Ti5VC6 [C2/m] by LDA -> magnetization M 0.00 μ_B/atom
Sr2CoCrO6 [Cm] by r²SCAN+U -> magnetization M 0.00 μ_B/atom
TbTe3 [Cmcm] by rev-vdW-DF2 (remark: 4f moments left out) -> magnetization M 0.00 μ_B/atom
Ag10Si3S11 [P-1] by HSE06 -> magnetization M 0.00 μ_B/atom
HoSeBr [Pmmn] by HSE06+D3 (remark: 4f moments left out) -> magnetization M 0.00 μ_B/atom
ScIrO4 [P21/c] by r²SCANh -> magnetization M 0.00 μ_B/atom
CoIr3 [Pm-3m] by r2SCAN -> magnetization M 0.00 μ_B/atom
LiCu15Zn8Ge8S32 [P-4] by r²SCANh -> magnetization M 0.00 μ_B/atom
Ga(IO3)3 [P63] by r²SCAN+rVV10 -> magnetization M 0.00 μ_B/atom
Hg2SeS [P3121] by r²SCAN+rVV10 -> magnetization M 0.00 μ_B/atom
SrP2O6 [P21/c] by HSE06 -> magnetization M 0.00 μ_B/atom
CsCl-type ScRh by r2SCAN -> magnetization M 0.00 μ_B/atom
Ag18In9Al8BO36 [P-3m1] by r²SCANh -> magnetization M 0.00 μ_B/atom
PbTe2 [I4/mcm] by PBEsol -> magnetization M 0.00 μ_B/atom
La6Rh3Pd [P21/m] by r²SCAN+rVV10 -> magnetization M 0.00 μ_B/atom
BiRhSe [P213] by r2SCAN -> magnetization M 0.00 μ_B/atom
Pd5S8 [F-43m] by r2SCAN -> magnetization M 0.00 μ_B/atom
Tl2CdBr2Cl2 [Ama2] by r²SCAN+rVV10 -> magnetization M 0.00 μ_B/atom
HfTiInN [P-3m1] by r2SCAN -> magnetization M 0.00 μ_B/atom
InSbS2 [P21/m] by r²SCAN+rVV10 -> magnetization M 0.00 μ_B/atom
AgCd2InS4 [Cm] by HSE06 -> magnetization M 0.00 μ_B/atom
Zr3C2Sb [P63/mmc] by r2SCAN -> magnetization M 0.00 μ_B/atom
BaCdGeTe4 [Ama2] by r²SCAN+rVV10 -> magnetization M 0.00 μ_B/atom
Bi4CdTe7 [P-3m1] by optB86b-vdW -> magnetization M 0.00 μ_B/atom